Calculated properties

According to HSEsol, Mn3Sn in P63/mmc (remark: in its own antiferromagnetic order) has a net magnetic moment of 0.0 μB per atom.